DFT results

Within r²SCAN+rVV10, a neutral Si atom on In's site in H:InP(001)-2×2 (every dimer bearing a single H, lateral cell area of 1.39 nm²) (remark: this method missed its lab check) is found to have a segregation energy from the tenth atomic layer to the second atomic layer (negative if favourable) of -0.34 eV, a segregation energy from the tenth atomic layer to the fourth atomic layer (negative if favourable) of -0.55 eV, a segregation energy from the tenth atomic layer to the sixth atomic layer (negative if favourable) of -0.13 eV and a segregation energy from the tenth atomic layer to the eighth atomic layer (negative if favourable) of -0.11 eV.
A neutral Al atom on In's site in H-covered InP(001)-2×2 (one H on each dimer, 1.39 nm² cell) was studied in ωB97M-V//r²SCAN+rVV10 (remark: r2SCAN+rVV10 missed its lab check), where its segregation energy from the tenth atomic layer to the second atomic layer (negative if favourable) equals 0.13 eV, its segregation energy from the tenth atomic layer to the fourth atomic layer (negative if favourable) equals -0.20 eV, its segregation energy from the tenth atomic layer to the sixth atomic layer (negative if favourable) equals 0.00 eV and its segregation energy from the tenth atomic layer to the eighth atomic layer (negative if favourable) equals -0.06 eV.
Within HSE06-D3(BJ)//r²SCAN+rVV10, a neutral Mg atom on In's site in H:InP(001)-2×2 (every dimer bearing a single H, lateral cell area of 1.39 nm²) (remark: r2SCAN+rVV10 missed its lab check; a carrier lies partly on the slab's underside; its electronic state is in doubt) is found to have a segregation energy from the tenth atomic layer to the second atomic layer (negative if favourable) of -0.32 eV, a segregation energy from the tenth atomic layer to the fourth atomic layer (negative if favourable) of -0.28 eV, a segregation energy from the tenth atomic layer to the sixth atomic layer (negative if favourable) of -0.05 eV and a segregation energy from the tenth atomic layer to the eighth atomic layer (negative if favourable) of -0.03 eV.